Simulation summary

Formula & Symmetry & Case & Method & Remark & O LVM energy (lowest of 3 modes, fixed host) [meV] & O vibrational energy ħω (middle of three modes, frozen host lattice) [meV] & Energy of the highest of the three local vibrational modes of O in a frozen host lattice [meV] \\
\hline
TiTaN2 & I41/amd, No. 141 & one O atom captured by the N monovacancy, O, neighbours: 3×Ta, 3×Ti, 2×N & r2SCAN & the real crystal is probably full of vacancies, unlike this ideal one & 36 & 41 & 42 \\
Mo2C & Pbcn, No. 60 & one O atom captured by the Mo monovacancy, 5 Mo and 2 C around the oxygen atom & r2SCAN & - & 50 & 53 & 64 \\